DFT results

Calculations on BaIr2Sb2 [P21/m] with r2SCAN yield a volume of 23.2 Å³/atom.